DFT results

According to MS0, a neutral Te-on-S antisite in ordered In$_{0.5}$Ga$_{0.5}$S$_{0.5}$Te$_{0.5}$ (P$\bar{6}$m2, hexagonal) (32-atom supercell, referenced to the pure elements) (remark: doubtful: it includes the strain energy of another functional's geometry) has a defect formation energy of 0.30 eV.

At the PET-OMat-S (machine-learned potential) level, an Au dopant on a Pt site (site 1 of 4) in AgPt$_{2}$ (P3, trigonal) (1/24 substitution) shows a ΔE$_{sub}$ of 0.02 eV.

At the BLYP level, Na substituting for Ti (15-fold site) in Ti5Si3 (P63/mcm) (1 in 20) shows an average DOS within approximately ±0.4 eV of the Fermi level of 0.736 states/eV per atom.

At the r²SCAN level, a neutral Li-on-Mn antisite in Mn$_{2}$ZrLiSe$_{6}$ (P$\bar{3}$m1, trigonal) (cell size N$_{atoms}$ = 30) shows an average DOS within approximately ±0.4 eV of the Fermi level of 0.314 states/eV per atom, a DOS spin polarization near E$_{F}$ of 67.26 %, a total magnetic moment per cell of 15.15 Bohr magnetons and a max. atomic spin moment m$_{s}$ of 3.773 Bohr magnetons.

At the PBEsol level, SrOs2O6 (P-31m) shows an atomic volume of 13.7 Å^3/atom.

At the HISS level, a Zn dopant on a Cd site (site 3 of 3) in Cd$_{5}$MgS$_{6}$ (R3, rhombohedral) (1/20 substitution) shows a calculated width of the largest electronic gap close to E$_{F}$ of 3.073 eV and a calculated energy gap between occupied and unoccupied states of 3.073 eV.

According to r²SCAN, MgCdZnSe3 (P63mc) has a formation energy of -1.00 eV per atom.

At the PET-OMat-S (machine-learned potential) level, a Te dopant on a S site in ZrPS (C2/m, monoclinic) (1/10 substitution) shows a ΔE$_{sub}$ of 1.84 eV.

At the r²SCAN level, ReBaF$_{6}$ (R$\bar{3}$m, rhombohedral) shows a max. atomic spin moment m$_{s}$ of 1.768 Bohr magnetons.

According to r²SCAN, a Cu dopant on a Zn site in ZnLaC (C2/m, monoclinic) (1/8 substitution) has a cell length a of 7.710 Å, a unit cell dimension b of 4.010 Å, a lattice constant c of 8.067 Å, an average distance from the dopant site to its 3 nearest neighbors of 2.417 Å and a per-atom volume change ΔV/V$_{0}$ of -1.001 %.

According to HSE06, the (001) surface of Sc2ZnN (Cmcm) (4.4 Å film) has an average DOS within approximately ±0.2 eV of the Fermi level of 0.654 states/eV per atom.

At the PET-OMat-S (machine-learned potential) level, GaZn$_{3}$La$_{4}$ (R$\bar{3}$m, rhombohedral) shows an atomic volume of 26.7 Å^3/atom.

At the PET-OMat-S (machine-learned potential) level, Pd$_{5}$Fe (Cmmm, orthorhombic) shows a lowest q = 0 optical phonon frequency ν$_{opt}$ (minus sign if imaginary) of 117.3 cm^-1.

At the PBEsol level, the (010) face of Al$_{2}$B$_{3}$As$_{3}$Sb$_{2}$ (Imm2, orthorhombic) (slab thickness = 3.7 Å) (remark: doubtful: the cells may differ in a second way, such as a distortion that only some of them made, so their differences needn't come from the stated change) shows an average DOS within approximately ±0.2 eV of the Fermi level of 0.276 states/eV per atom.

At the r²SCAN level, Sn substituting for Sb (4-fold site) in BaPdAgSb2 (Cmme) (1 in 12) shows a ΔE$_{sub}$ of 0.16 eV.

At the SevenNet-0 (machine-learned potential) level, a neutral B interstitial in SnSc$_{2}$Mg (P4/mmm, tetragonal) (32-atom supercell, referenced to the pure elements) shows a defect formation energy of 0.53 eV.